crystal  symmetry  theory  elastic Debye temperature [K]
orthorhombic GeLi₂  Cmcm  HSE06  361.9
hexagonal Al₃PdSr₂  P-6m2  HSE06  245.1
K2MgSiS4  I-42m  PBEsol  301.6
Ag2GaBS4  I-4  PBEsol  273.5
Sr3PbSe4  P4/mmm  PBEsol  241.1
orthorhombic Al₄AsP₃  Pmm2  PET-OMat-S (machine-learned potential)  488.1
monoclinic B₃InP₄  Cm  MACE-MPA-0 (machine-learned potential)  502.4
orthorhombic MoSi₂Ta₃  Cmmm  PBEsol  305.6
tetragonal HfLi₄S₄  I-42m  HSE12s  274.6
Ni8Li3Cu  P-3m1  PET-OMat-S (machine-learned potential)  435.5
monoclinic BaMgO₆WY  Cm  HSE06  460.1
orthorhombic AlCoTa  Imma  PBEsol  447.4
monoclinic AgAl₂ClO₃  Cm  PBEsol  296.2
CsKGeCl6  F-43m  MACE-MPA-0 (machine-learned potential)  150.2
orthorhombic AlAs₅Ga₄  Imm2  PET-OMat-S (machine-learned potential)  327.9
tetragonal AgCoGa₂Ni₄  I4/mmm  SevenNet-0 (machine-learned potential)  354.2
tetragonal InO₄P  I-4  SevenNet-0+D3(BJ) (machine-learned potential)  216.5
Ge2Si3  Imma  PET-OMAD-S (machine-learned potential)  427.4
orthorhombic Mo₂SbTi  Ama2  PBEsol  442.4
Pd2AlGa  P4/mmm  HSE06  311.8
orthorhombic F₃Li₂Na  Immm  HSE06  505.9
β-NOTa  P2₁/c  PBEsol  535.8
rhombohedral GeSnSr₄  R-3m  PBEsol  201.7
tetragonal Ag₂MgS₄Si  I-4  r²SCAN  253.8